At the phonons alone in r2SCAN, at 300 K level, N3 Y1 Zr2 (No. 139) shows a r2SCAN electron mean free path at 300 K, including any spin-orbit correction of 5.2 nm and a ρph(300 K) from r2SCAN with any SOC correction of 22.60 μΩ cm. At the phonons alone in r2SCAN, at 300 K level, MgNi6As4 (P-6m2) shows a r2SCAN electron mean free path at 300 K, including any spin-orbit correction of 4.7 nm and a resistivity due to electron-phonon scattering at 300 K of 34.11 μΩ cm. According to the Boltzmann equation for a metal (on r2SCAN's electron-phonon coupling, with PBEsol's spin-orbit correction), Au3 Ba1 Sr1 (No. 63) has a r2SCAN electron mean free path at 300 K, including any spin-orbit correction of 9.0 nm, a ρph(300 K) from r2SCAN with any SOC correction of 33.40 μΩ cm, a r2SCAN resistivity of a square wire of width 8 nm at 300 K, including any spin-orbit correction of 38.0 μΩ cm, a Drude relaxation time at 300 K (r2SCAN, with any spin-orbit correction) of 12.8 fs, a maximum-to-minimum directional resistivity ratio from r2SCAN with any spin-orbit coupling correction of 1.72 and an electrical resistivity due to phonon scattering at 300 K in the direction of highest conductivity (r²SCAN plus any spin-orbit coupling correction) of 25.63 μΩ cm. At the phonons alone in r2SCAN, at 300 K level, Al3 Cu1 Ni1 (No. 164) shows a r2SCAN electron mean free path at 300 K, including any spin-orbit correction of 30.7 nm and a ρph(300 K) from r2SCAN with any SOC correction of 5.42 μΩ cm. At the the Boltzmann equation for a metal (on r2SCAN's electron-phonon coupling, with PBEsol's spin-orbit correction) level, Hf1 N5 Sc4 (No. 71) shows a r2SCAN electron mean free path at 300 K, including any spin-orbit correction of 16.4 nm, a ρph(300 K) from r2SCAN with any SOC correction of 12.86 μΩ cm, a r2SCAN resistivity of a square wire of width 8 nm at 300 K, including any spin-orbit correction of 27.4 μΩ cm, a Drude relaxation time at 300 K (r2SCAN, with any spin-orbit correction) of 19.0 fs, a resistivity anisotropy ρ_max/ρ_min of 1.28 and a phonon-limited resistivity along the most conductive direction at 300 K of 11.75 μΩ cm. According to phonons alone in r2SCAN, at 300 K, In2 Mg6 N1 (No. 123) has a r2SCAN electron mean free path at 300 K, including any spin-orbit correction of 13.2 nm and a resistivity due to electron-phonon scattering at 300 K of 12.65 μΩ cm. At the phonons alone in r2SCAN, at 300 K level, Ti3NbN4 (Pm-3m) shows a r2SCAN electron mean free path at 300 K, including any spin-orbit correction of 2.3 nm and a ρph(300 K) from r2SCAN with any SOC correction of 25.77 μΩ cm. According to phonons alone in r2SCAN, at 300 K, CoGa4 (R-3m) has a r2SCAN electron mean free path at 300 K, including any spin-orbit correction of 10.6 nm and a ρph(300 K) from r2SCAN with any SOC correction of 11.02 μΩ cm. At the phonons alone in r2SCAN, at 300 K level, Ba3 Ga2 Ge2 (No. 71) shows a r2SCAN electron mean free path at 300 K, including any spin-orbit correction of 4.6 nm and a ρph(300 K) from r2SCAN with any SOC correction of 102.26 μΩ cm. At the phonons alone in r2SCAN, at 300 K level, Co1 Ga2 Ge1 Ni2 (No. 40) shows a r2SCAN electron mean free path at 300 K, including any spin-orbit correction of 12.1 nm and a ρph(300 K) from r2SCAN with any SOC correction of 13.05 μΩ cm. At the phonons alone in r2SCAN, at 300 K level, Ge1 N1 Ti2 (No. 194) shows a r2SCAN electron mean free path at 300 K, including any spin-orbit correction of 5.7 nm and a resistivity due to electron-phonon scattering at 300 K of 19.37 μΩ cm. According to phonons alone in r2SCAN, at 300 K, NiCu7 (Fm-3m) has a r2SCAN electron mean free path at 300 K, including any spin-orbit correction of 38.1 nm and a resistivity due to electron-phonon scattering at 300 K of 2.78 μΩ cm.